First-principles data

1T-PtS2 [P-3m1, #164] was studied in a model fitted to full electron-phonon transport (PBEsol, on bands fitted to HSE06's, with spin-orbit coupling), where its peak directionally averaged thermoelectric power factor for electrons, predicted by a model fit to full matrix elements equals 52 μW/(cm K²).
CdI2-type SiS2 [P-3m1] was studied in a model fitted to full electron-phonon transport (PBEsol, on bands fitted to HSE06's), where its peak directionally averaged thermoelectric power factor for electrons, predicted by a model fit to full matrix elements equals 26 μW/(cm K²).
Within a model fitted to full electron-phonon transport (PBEsol, on bands fitted to HSE06's), 4H-ZnS is found to have a peak directionally averaged thermoelectric power factor for electrons, predicted by a model fit to full matrix elements of 4.7 μW/(cm K²).
HgBeTe2 [I-42d] was studied in a model fitted to full electron-phonon transport (PBEsol, on bands fitted to HSE06's, with spin-orbit coupling) (remark: not converged), where its peak directionally averaged thermoelectric power factor for electrons, predicted by a model fit to full matrix elements equals 8.1 μW/(cm K²).
Cd2SeS [P3m1, #156] was studied in a model fitted to full electron-phonon transport (PBEsol, on bands fitted to HSE06's), where its peak directionally averaged thermoelectric power factor for electrons, predicted by a model fit to full matrix elements equals 4.7 μW/(cm K²).
CuSi2P3 [Cc, #9] was studied in a model fitted to full electron-phonon transport (PBEsol, on bands fitted to HSE06's) (remark: not converged), where its peak directionally averaged thermoelectric power factor for electrons, predicted by a model fit to full matrix elements equals 25 μW/(cm K²).
Within a model fitted to full electron-phonon transport (PBEsol, on bands fitted to HSE06's, with spin-orbit coupling), SrAuO2 [C2/m] (remark: not converged) is found to have a peak directionally averaged thermoelectric power factor for electrons, predicted by a model fit to full matrix elements of 4.8 μW/(cm K²).
LiAlTe2 [I-42d, #122] was studied in a model fitted to full electron-phonon transport (PBEsol, on bands fitted to HSE06's, with spin-orbit coupling), where its peak directionally averaged thermoelectric power factor for electrons, predicted by a model fit to full matrix elements equals 6.9 μW/(cm K²).
Within a model fitted to full electron-phonon transport (PBEsol, on bands fitted to HSE06's, with spin-orbit coupling), Ag2GaAlTe4 [I-4, #82] is found to have a peak directionally averaged thermoelectric power factor for electrons, predicted by a model fit to full matrix elements of 13 μW/(cm K²).
Within a model fitted to full electron-phonon transport (PBEsol, on bands fitted to HSE06's, with spin-orbit coupling), chalcopyrite BeSnAs2 [I-42d, #122] is found to have a peak directionally averaged thermoelectric power factor for electrons, predicted by a model fit to full matrix elements of 19 μW/(cm K²).
chalcopyrite MgSnAs2 [I-42d, #122] was studied in a model fitted to full electron-phonon transport (PBEsol, on bands fitted to HSE06's), where its peak directionally averaged thermoelectric power factor for electrons, predicted by a model fit to full matrix elements equals 16 μW/(cm K²).
Within a model fitted to full electron-phonon transport (PBEsol, on bands fitted to HSE06's), SnGeO4 [Cmmm, #65] is found to have a peak directionally averaged thermoelectric power factor for electrons, predicted by a model fit to full matrix elements of 4.9 μW/(cm K²).